DFT results

At the r2SCAN+SOC level, La2Lu2PSbBi2 [P2/m] shows a density of states within about 0.4 eV of the Fermi energy of 0.188 states/eV per atom.

According to SCAN, Ga1 Ir2 Zr1 [I4/mmm] has a density of states within about 0.4 eV of the Fermi energy of 0.242 states/eV per atom.

According to HISS+SOC, Ba6 Ca1 Sr2 Zn3 [Cmm2] has a density of states within about 0.4 eV of the Fermi energy of 1.000 states/eV per atom and a ΔH_mix relative to Ba2SrZn (P4mm) and Ba2CaZn (P4mm) of 1.592 meV per atom.

According to vdW-DF2, V2MoCr [Cmmm] has a density of states within about 0.4 eV of the Fermi energy of 1.022 states/eV per atom.

According to TM, Al1 Mg1 Ni1 Pd1 [I4/mmm] has a density of states within about 0.4 eV of the Fermi energy of 0.440 states/eV per atom and a ΔH_mix relative to MgNi2Al (P4/mmm) and MgPd2Al (P4/mmm) of 25.99 meV per atom.

At the r2SCAN level, mercuric peroxide (HgO2) [Pa-3] shows a density of states within about 0.4 eV of the Fermi energy of 0.234 states/eV per atom.

According to r2SCAN+SOC, Mo1 Rh1 [Cmmm] has a density of states within about 0.4 eV of the Fermi energy of 0.584 states/eV per atom.

According to r2SCAN+rVV10, C7 Si2 Ti3 W2 [R3m] has a density of states within about 0.4 eV of the Fermi energy of 0.252 states/eV per atom.

According to r2SCAN, Bi3 In4 Ni4 Sb1 [P-43m] has a density of states within about 0.4 eV of the Fermi energy of 0.433 states/eV per atom, a max. Γ phonon freq. (computed cell) of 167.4 cm-1 and a ΔH_mix relative to InNiSb (F-43m) and InNiBi (F-43m) of 0.378 meV per atom.

According to LDA, Cu2 Se1 Sn1 Te2 [Cmc21] (lattice parameters set to Cu2GeSeTe2 values) has a density of states within about 0.4 eV of the Fermi energy of 0.269 states/eV per atom.

At the r2SCAN level, Pt3Si2 [Cmcm] shows a density of states within about 0.4 eV of the Fermi energy of 0.309 states/eV per atom and a max. Γ phonon freq. (computed cell) of 368.1 cm-1.

According to BEEF-vdW, Au1 Cu2 Pd2 [C2/m] has a density of states within about 0.4 eV of the Fermi energy of 0.419 states/eV per atom.